DFT results

Compound, Case, Theory, Total net spin on magnesium atoms [electrons], Total net spin on nickel atoms [electrons], Total net spin on oxygen atoms [electrons]
magnesium oxide (MgO), "nickel on the magnesium site, charge -1, spin 1/2, about D2h symmetry", DD-PBE0 on HSE06 geometries, -0.01, 0.96, 0.05